DFT results

Calculations on gaseous [GaH2(OEt)]2 with PBE0-D3(BJ) yield a dipole moment of 0.05 D, a HOMO energy of -7.61 eV, a calculated HOMO-LUMO gap of 7.25 eV, a zero-point energy of 448.5 kJ/mol, a standard entropy at 298 K of 468 J/(mol K) and a harmonic wavenumber of the strongest infrared band of 695 cm-1.
With ωB97X-D3(BJ), we obtain for gaseous RuH(C2H5)Cp(OH)(CO) (remark: a species has a lower, rearranged form) a dipole moment of 3.86 D.
With ωB97M-V without VV10//ωB97X-D3(BJ), we obtain for gaseous RuF3 (name: ruthenium trifluoride) a dipole moment of 2.58 D.
With PBE0-D3(BJ), we obtain for gaseous HCHO a dipole moment of 2.36 D, a HOMO energy of -7.85 eV, a calculated HOMO-LUMO gap of 6.47 eV, a zero-point energy of 70.1 kJ/mol and a standard entropy at 298 K of 219 J/(mol K).
With ωB97M-V without VV10//ωB97X-D3(BJ), we obtain for gaseous Ta(NtBu)H (name: (tert-butylimido)hydridotantalum) (remark: a ground state's spin is unsure; spin-contaminated; lacks the spin-orbit correction) a dipole moment of 1.00 D.
With ωB97M-V without VV10//ωB97X-D3(BJ), we obtain for gaseous Sn(GeH3)Cl3 (name: trichloro(germyl)tin) a dipole moment of 3.86 D.
With scalar-relativistic r2SCAN, we obtain for the oxygen–lead neutral-atom pair in isolation (lowest electronic state found, positive if the Pb end is positive) a dipole moment (1.8 Å apart) of 3.86 D.
With PBE0-D3(BJ), we obtain for gaseous SnMe3(NEtMe) a dipole moment of 0.82 D, a HOMO energy of -5.69 eV, a calculated HOMO-LUMO gap of 5.34 eV, a zero-point energy of 571.8 kJ/mol, a standard entropy at 298 K of 498 J/(mol K) and a harmonic wavenumber of the strongest infrared band of 775 cm-1.
Calculations on gaseous Pt(N(CH3)2)(MeCp)(CH3)2 with ωB97X-D3(BJ) yield a dipole moment of 2.86 D.
With ωB97X-D3(BJ), we obtain for gaseous W(OC6H5)F5 a dipole moment of 4.94 D.
Calculations on gaseous Ru(SiH3)2(CO)3 with ωB97X-D3(BJ) yield a dipole moment of 2.41 D.
Calculations on gaseous MnF (name: manganese monofluoride) with ωB97M-V without VV10//ωB97X-D3(BJ) yield a dipole moment of 2.53 D.
With ωB97M-V without VV10//ωB97X-D3(BJ), we obtain for gaseous In(O2CH)2 (name: bis(formato)indium) a dipole moment of 0.55 D.
Calculations on the bromine–palladium neutral-atom pair in isolation (lowest electronic state found, positive if the Pd end is positive) with scalar-relativistic r2SCAN yield a dipole moment (2.2 Å apart) of 3.82 D.
Calculations on gaseous Al2(C8H15N2)2(Et)4 (C8H15N2 has SMILES CCC(C)N=C1CCC[N-]1) (from the crystal with space group P21/c, 2 formula units per primitive cell) with rev-vdW-DF2 yield a dipole moment of 0.91 D, a mean Al-N bond length of 1.946 Å and a mean Al-C bond length of 2.000 Å.
With ωB97X-D3(BJ), we obtain for gaseous RuO(tmm)(CO)2 (tmm: trimethylenemethane) (remark: a species has a lower, rearranged form) a dipole moment of 2.43 D.
With ωB97X-D3(BJ), we obtain for gaseous TaF4I a dipole moment of 1.41 D.
Calculations on gaseous Ir(NMe2)2 (name: bis(dimethylamido)iridium) with ωB97M-V without VV10//ωB97X-D3(BJ) yield a dipole moment of 0.16 D.
Calculations on gaseous AsMe2(OH) with PBE0-D3(BJ) yield a dipole moment of 0.88 D, a HOMO energy of -6.85 eV, a calculated HOMO-LUMO gap of 6.57 eV, a zero-point energy of 229.6 kJ/mol, a standard entropy at 298 K of 341 J/(mol K) and a harmonic wavenumber of the strongest infrared band of 1025 cm-1.
With ωB97X-D3(BJ), we obtain for gaseous IrH(C2H4)(CH3O)Cp a dipole moment of 3.72 D.
Calculations on gaseous Mo(allyl)(CO)2 (name: (allyl)dicarbonylmolybdenum) with ωB97M-V without VV10//ωB97X-D3(BJ) (remark: a ground state's spin is unsure) yield a dipole moment of 3.77 D.
Calculations on gaseous [La(OEt)3]2 with PBE0-D3(BJ) yield a dipole moment of 0.01 D, a HOMO energy of -6.99 eV, a calculated HOMO-LUMO gap of 6.35 eV, a zero-point energy of 1092.5 kJ/mol, a standard entropy at 298 K of 875 J/(mol K) and a harmonic wavenumber of the strongest infrared band of 1170 cm-1.
Calculations on the mercury–bismuth neutral-atom pair in isolation (lowest electronic state found, positive if the Bi end is positive) with scalar-relativistic r2SCAN yield a dipole moment (2.8 Å apart) of 0.41 D and a dipole moment (3 Å apart) of 0.29 D.
Calculations on gaseous Cu(C5H2F7N2)2 (C5H2F7N2 has SMILES N=C(C(F)=C([NH-])C(F)(F)F)C(F)(F)F) (from the crystal with space group P-1, 4 formula units per primitive cell) with rev-vdW-DF2 yield a dipole moment of 0.01 D and a mean Cu-N bond length of 1.942 Å.
With ωB97X-D3(BJ), we obtain for gaseous RhHCpCl a dipole moment of 6.14 D.
With scalar-relativistic r2SCAN, we obtain for the lithium–arsenic neutral-atom pair in isolation (lowest electronic state found, positive if the As end is positive) a dipole moment (1.4 Å apart) of -2.13 D, a dipole moment (1.5 Å apart) of -3.72 D, a dipole moment (1.6 Å apart) of -3.98 D, a dipole moment (1.8 Å apart) of -4.56 D and a dipole moment (2 Å apart) of -5.91 D.
With ωB97M-V without VV10//ωB97X-D3(BJ), we obtain for gaseous Mo(iPrCp)2H2 (name: dihydridobis(isopropylcyclopentadienyl)molybdenum) a dipole moment of 1.10 D.
Calculations on gaseous InHMe2 with PBE0-D3(BJ) yield a dipole moment of 0.58 D, a HOMO energy of -7.20 eV, a calculated HOMO-LUMO gap of 5.99 eV, a zero-point energy of 199.5 kJ/mol, a standard entropy at 298 K of 337 J/(mol K) and a harmonic wavenumber of the strongest infrared band of 1764 cm-1.
With ωB97M-V without VV10//ωB97X-D3(BJ), we obtain for gaseous PbOCl2 (name: dichlorooxolead) a dipole moment of 1.57 D.
Calculations on gaseous CF2O with PBE0-D3(BJ) yield a dipole moment of 1.10 D, a HOMO energy of -10.40 eV, a calculated HOMO-LUMO gap of 9.94 eV, a zero-point energy of 37.5 kJ/mol and a standard entropy at 298 K of 259 J/(mol K).
With scalar-relativistic r2SCAN, we obtain for the silicon–copper neutral-atom pair in isolation (lowest electronic state found, positive if the Cu end is positive) a dipole moment (0.5 Å apart) of 2.02 D, a dipole moment (0.6 Å apart) of 2.92 D, a dipole moment (0.7 Å apart) of 1.74 D, a dipole moment (0.8 Å apart) of 0.52 D, a dipole moment (0.9 Å apart) of 0.11 D and a dipole moment (1 Å apart) of 0.05 D.
With ωB97M-V without VV10//ωB97X-D3(BJ), we obtain for gaseous P(SH)3 (name: tris(sulfanyl)phosphine) a dipole moment of 1.60 D.